ωB97M-V//ωB97X-D3(BJ) predicts that gaseous CrO2(NMe2)2 (name: bis(dimethylamido)dioxochromium) (remark: not checked against measurements; the double hybrid and the other functionals disagree) has a vertical EA of 1.35 eV, an EA_ad of 2.25 eV and an anion VDE of 2.89 eV.
ωB97M-V//ωB97X-D3(BJ) gives gaseous Cr(CO)4(PH3) (name: tetracarbonyl(phosphine)chromium) (remark: not checked against measurements) a vertical EA of 1.26 eV, an EA_ad of 1.49 eV and an anion VDE of 1.86 eV.
ωB97M-V//ωB97X-D3(BJ) predicts that gaseous Cu(MeCp)2 (name: bis(methylcyclopentadienyl)copper) (remark: not checked against measurements) has a vertical EA of 1.63 eV and an EA_ad of 2.05 eV.
CCSD(T)//ωB97X-D3(BJ) gives gaseous Ni(O2CH) (name: (formato)nickel) (remark: not checked against measurements; this method's vertical and adiabatic electronic energies are in an impossible order, so at least one is poor) a vertical EA of 0.73 eV.
ωB97M-V//ωB97X-D3(BJ) gives gaseous V(NtBu)Cl3 (name: (tert-butylimido)trichlorovanadium) (remark: not checked against measurements) a vertical EA of 2.43 eV.
CCSD(T)//ωB97X-D3(BJ) predicts that gaseous MnCl(CO)3 (name: tricarbonylchloromanganese) (remark: not checked against measurements; spin-contaminated) has a vertical EA of 1.71 eV, an EA_ad of 2.07 eV and an anion VDE of 2.34 eV.
B2GP-PLYP-D3(BJ)//ωB97X-D3(BJ) predicts that gaseous Mn(SiH3)(CO)4 (name: tetracarbonyl(silyl)manganese) (remark: not checked against measurements; the double hybrid and the other functionals disagree) has a vertical EA of 3.07 eV.